DFT results

LDA predicts that TlSnGaF₆ (P3) has an average electron effective mass of 0.70 mₑ.
r2SCAN predicts that Ca3HfTiMnO9 (P3m1) (remark: doubtful) has an average electron effective mass of 0.74 mₑ.
PBEsol gives kyanite (Al₂SiO₅) (P1̄) (-2.4% [100] uniaxial strain, lateral dimensions fixed) an average electron effective mass of 0.41 mₑ.
PBEsol predicts that magnesium tungstate (I4₁/a) has an average electron effective mass of 1.53 mₑ.
r2SCAN+rVV10 predicts that C22Cl14 (C2/m) has an average electron effective mass of 1.23 mₑ.
GLLB-SC gives a sheet of tin disulfide (ε_biax = -2.4% in plane) an average electron effective mass of 0.39 mₑ.
HSE06 predicts that Mg₃SSe₂ (P3m1) has an average electron effective mass of 0.23 mₑ.
r2SCAN predicts that YGaH₆ (Fm3̄m) has an average electron effective mass of 0.32 mₑ.
r2SCAN predicts that C₃H₉ClSi (P2₁/m) (applied [001]–[010] shear of +3.6%) has an average electron effective mass of 0.54 mₑ.
PBEsol gives Ba2ZnB2O6 (R-3m) an average electron effective mass of 0.46 mₑ.
rVV10 gives C₂H₁₂Ga₂N₂ (P2₁/c) (applied [001]–[010] shear of +2.25%) an average electron effective mass of 1.00 mₑ.
optB86b-vdW gives C₂₀H₁₃Br₂N (P1̄) (remark: doubtful) an average electron effective mass of 5.56 mₑ.
HSE06 predicts that Hf₂Ni₂AlAs (I4̄2d) (uniaxial strain ∥ [001]: +2%) (remark: doubtful) has an average electron effective mass of 0.42 mₑ.
r2SCAN+D3(BJ) gives germanium tetrafluoride (C2/c) an average electron effective mass of 0.71 mₑ.
mBEEF gives pyrite-type SiN₂ (uniaxial strain ∥ [001]: +1.2%) an average electron effective mass of 0.62 mₑ.
r2SCAN gives CdZn2Se2Te (P3m1) an average electron effective mass of 0.10 mₑ.
rev-vdW-DF2 gives W2Mo2SeTe7 (P3m1) (+2% uniaxial strain along [1-100]) an average electron effective mass of 0.78 mₑ.
r2SCAN+D3(BJ) predicts that orthorhombic perovskite zinc metagermanate has an average electron effective mass of 0.25 mₑ.
PBEsol gives Pb4BeS4Te (I4/m) an average electron effective mass of 0.25 mₑ.
LAK gives Au₂CdGeS₄ (Pmn2₁) an average electron effective mass of 0.49 mₑ.
LDA gives magnesium metasilicate (P2₁/c) (biaxially strained by +3% in the (100) plane, cell otherwise fixed) an average electron effective mass of 0.43 mₑ.
LDA gives C₁₀H₁₀Cl₄N₂Pt (C2/m) (pressure: 3 GPa) an average electron effective mass of 2.15 mₑ.
r2SCAN+D3(BJ) gives Ag₂Zn₂AlGaSe₆ (P1) (uniaxial strain ∥ [010]: -1.5%) an average electron effective mass of 0.13 mₑ.
r2SCAN+SOC gives 2H-strontium nickelate (biaxially strained by +0.8% in the (112̄0) plane) (remark: doubtful) an average electron effective mass of 1.40 mₑ.
HSE06+D3(BJ) predicts that Si₂HCl₅ (P2₁/c) (pressure: 1.5 GPa) (remark: doubtful) has an average electron effective mass of 1.93 mₑ.
PBEsol gives Ga4Al3InAs6Sb2 (Cm) (+1.2% uniaxial strain along [100]) (remark: doubtful: the gap is so narrow that the bands may be inverted) an average electron effective mass of 0.04 mₑ.
HSE06 predicts that ZnLuAlTe₄ (I4̄) has an average electron effective mass of 0.45 mₑ.
LDA+U predicts that RuCu₂O₂F₄ (C2/m) has an average electron effective mass of 1.33 mₑ.
PBEsol predicts that Ce₂ZrO₆ (P3̄m1) (remark: doubtful: the result may have an error that comes from the set-up or the analysis) has an average electron effective mass of 4.84 mₑ.
HLE17 predicts that Fr₂NiH₄ (I4/mmm) has an average electron effective mass of 0.61 mₑ.
PBEsol predicts that magnesium orthosilicate (P3̄m1) has an average electron effective mass of 0.40 mₑ.
optPBE-vdW predicts that a sheet of Hf₄ZrSe₁₀ (ε_biax = +0.75% in plane) (remark: doubtful) has an average electron effective mass of 0.39 mₑ.